DFT results

trigonal ordered SnSSe0.5Te0.5 (P3m1, trigonal), Br atom occupying a Te lattice site (Br_Te), -2% biaxial strain in the (0001) plane (indexed on the ordered cell), 1 in 4 | PBE+D3(BJ) | lattice constant a 3.715 Å | lattice constant c 12.36 Å | mean distance from the doped site to its 3 nearest neighbours 2.928 Å | change in volume per atom -0.087 %
rhombohedral ordered Cd0.4Zn0.6S (R3m, rhombohedral) | PBE+D3(BJ) | calculated band gap 1.5 eV
orthorhombic intermetallic Ru3Ni (Cmc21, orthorhombic) | PBE | formation energy 0.1 eV/atom
kesterite-type Cu2ZnSiSe4, Ga atom occupying a Zn lattice site (Ga_Zn), on 1 of 4 sublattice sites | PBEsol+D3 | calculated widest gap near the Fermi level 0.572 eV | calculated gap between filled and empty levels 0.000 eV; vs experiment: undoped Cu2ZnSiSe4 (orthorhombic, wurtzite-derived, Pmn21): band gap 2.2 eV
Li2PdO2 (Immm), (010) surface, 5.7 Å film | HSE06@PBE | electron affinity 2.4 eV
2H-SiC(11-20) surface, H-passivated thin film, t = 4.6 Å | PBE | calculated band gap 3.7 eV; vs experiment: bulk SiC (2H, P63mc): band gap 3.33 eV
tetragonal manganese tin germanide MnSnGe (P4/nmm, tetragonal) | SevenNet-0 (machine-learned potential) (remark: not the ground state) | lowest optical phonon at the zone centre (negative if imaginary) 54.24 cm⁻¹
rhombohedral BaTiO3 | HSE06 | calculated band gap 3.7 eV; vs experiment: BaTiO3 (P4mm): band gap 3.05 eV (approximate value)
monoclinic sodium silver chloride Na2Ag3Cl5(0 1 0) surface (C2/m, monoclinic), 7.9 Å thick layer | PBE+D3 (remark: doubtful: it includes the strain energy of another functional's geometry) | surface energy 0.6 J/m2
triclinic BiSbSeTe2 (P-1, triclinic), neutral Se on the Bi site (Se_Bi), 30-atom simulation cell | r²SCAN+D4 | calculated gap between filled and empty levels 0.000 eV
monoclinic SnGeTe3 (P21/c, monoclinic) | PBE0 | calculated band gap 1.3 eV
orthorhombic ordered AlP0.5As0.5 (Pmn21, orthorhombic) | LDA (remark: doubtful) | hole mass (harmonic mean over directions) 0.445 m_e
Tl3Al3P3Sb2As (P31m) | PBEsol | density 5.667 g/cm³ | mean distance to the nearest neighbour 2.488 Å | lattice constant a 7.343 Å | lattice constant c 6.937 Å | mean distance from As to its 4 nearest neighbours 2.528 Å | mean distance from Sb to its 4 nearest neighbours 2.709 Å
rhombohedral vanadium tantalum carbide VTaC2(11-20) surface (R-3m, rhombohedral), 4.6 Å thick layer | PBE | mean distance to the nearest neighbour 2.080 Å | distance between the film's outermost nuclei 3.119 Å | shortest distance between two atoms 1.987 Å
Mg2CdHg3S6 (Cm) | PET-OMAD-S (machine-learned potential) | bulk modulus 58 GPa
tetragonal strontium lead zirconium oxide SrPbZr2O6 (P4mm, tetragonal) | PBE | hole mass (harmonic mean over directions) 0.636 m_e
orthorhombic magnesium cadmium sulfide MgCd2S3(0 1 0) surface (Imm2, orthorhombic), 12.2 Å thick layer | HSE06@PBE | calculated band gap 2.9 eV
rhombohedral calcium hafnium arsenide CaHfAs2 (R-3m, rhombohedral), neutral Hf vacancy (V_Hf), -0.5% biaxial strain in the (0001) plane (cubic {111}), 28-atom supercell, referenced to the pure elements | MACE-MPA-0 (machine-learned potential) | formation energy 5.0 eV
zinc-blende AlSb(1 1 0) surface, 8.8 Å thick layer | LDA | ionization energy 5.0 eV; vs experiment: ionisation energy 5.22 eV (single crystal, (110) face, 2e+17 carriers per cm³, 300 K, p-type, photoemission threshold)
orthorhombic ordered Hf0.25Ti0.75O2 (C222, orthorhombic) | r²SCAN+rVV10 (remark: doubtful: it includes the strain energy of another functional's geometry) | formation energy -3.5 eV/atom
trigonal ordered In0.75Ga0.25Se (P3m1, trigonal), neutral O interstitial defect (O_i), 32-atom host supercell, chemical potentials taken from the elemental phases | r²SCAN+rVV10 | formation energy -0.6 eV
orthorhombic PbGeSSe (Pmn21, orthorhombic) | PET-OMAD-S (machine-learned potential) | formation energy -0.4 eV/atom
trigonal intermetallic CoPtNi(11-20) surface (P3m1, trigonal), 6.6 Å thick layer | r2SCAN | density of states within about 0.2 eV of the Fermi level 0.788 states/eV per atom | spin polarisation near the Fermi level -53.62 % | largest spin moment on one atom 2.183 μB
tetragonal magnesium copper zirconium carbide MgCu2ZrC2 (P4/mmm, tetragonal), neutral C vacancy (V_C), 24-atom simulation cell | PBE | density of states within about 0.4 eV of the Fermi level 0.509 states/eV per atom
tetragonal intermetallic NiCuAl2(1 1 0) surface (P4/mmm, tetragonal), 4.1 Å thick layer | PBEsol | work function 4.7 eV
Ti3HfCN3 (R3m), under +4.5% of biaxial strain in the (0001) plane | PBEsol | density of states within about 0.4 eV of the Fermi level 0.371 states/eV per atom
monoclinic Ta3Nb3AsP5 (Cm, monoclinic) | PET-OMat-S (machine-learned potential) | shear modulus (Hill average) 107.6 GPa | Young's modulus (Hill average) 271.9 GPa | highest zone-centre vibration of the computed cell 400.4 cm⁻¹ | energy of mixing from TaNbP2 and TaNbAs2 in the Cm structure 6.211 meV/atom | Poisson's ratio (Hill average) 0.263 | longitudinal speed of sound in a polycrystal 6.127 km/s
orthorhombic titanium platinum silicide TiPtSi(0 1 0) surface (Pnma, orthorhombic), 9.5 Å thick layer | PBEsol (remark: doubtful: it includes the strain energy of another functional's geometry) | surface energy 2.7 J/m2
orthorhombic SnGeSi4 (Imm2, orthorhombic) | SevenNet-l3i5 (machine-learned potential) | shear modulus (Hill average) 34.44 GPa | Young's modulus (Hill average) 87.92 GPa
trigonal TaGeSi (P3212, trigonal) | LDA (remark: doubtful) | density of states within about 0.2 eV of the Fermi level 0.367 states/eV per atom
cubic aluminum iron silicide AlFe2Si(1 1 0) surface (Fm-3m, cubic), 5.9 Å thick layer | LDA (remark: doubtful) | calculated band gap 0.0 eV
trigonal gallium aluminum antimonide Ga2AlSb3 (P3m1, trigonal) | PBE | formation energy -0.2 eV/atom